We ran PET-OMAD-S (machine-learned potential) on monoclinic Ag2W5 (C2/m) and found that its volume is 15.9 Å³/atom.
We ran PET-OMat-S (machine-learned potential) on orthorhombic Hg2CdSTe2 (Imm2) and found that its volume is 33.1 Å³/atom.